First-principles data

Compound  Symmetry  Case  Method  Remark  Result
NaLi₂Y₃S₆  C2/m  -  vdW-DF-cx  -  formation enthalpy -2.1 eV atom⁻¹
Li3MgPt4Zn4  Cm  -  r2SCAN meta-GGA  -  elastic Debye temperature θ_D 281.4 K
Na2ZnSiSe4  I-4  -  TASK  doubtful  hole effective mass (harmonic mean over directions) 0.787 m_0
Ba4Zn2PNAs2  Pm  -0.5% biaxial strain in the (001) plane  r2SCAN meta-GGA  -  strain energy per atom 0.356 meV per atom; avg. in-plane stress (+ = tension) -0.348 GPa
Ag₁₂Bi₃Sn  P4/mmm  -  DFT (PBEsol)  -  single-crystal elastic constant C33 112.3 GPa; single-crystal elastic constant C44 33.89 GPa; VRH Poisson's ratio 0.391; v_L (polycrystal) 3.361 km s⁻¹; isotropic aggregate V_S 1.424 km s⁻¹; elastic Debye temperature θ_D 178.8 K
Ag₅Au₃  P4/mmm  -  EAM (force field)  -  K_0 116 GPa
ordered Si₀.₅Ge₀.₂₅Sn₀.₂₅  P2/m  +1% biaxial strain in the (010) plane  r2SCAN meta-GGA  -  strain energy per atom 2.086 meV per atom; avg. in-plane stress (+ = tension) 1.479 GPa
MoAlGe  I4mm  -  DFT (PBEsol)  -  formation enthalpy -0.2 eV atom⁻¹